DFT results

2H-tungsten diselenide [P6₃/mmc, #194], Cl_{Se}-Cl_{Se} pair, 2H polytype, at the measured lattice, charge -1, C2v but nearly D3h symmetry; RPBE; average Cl–W distance over 3 neighbors for the second of the defect's two Cl atoms 2.563 Å; average distance between one of the two defect Cl atoms and 3 neighboring W atoms 2.562 Å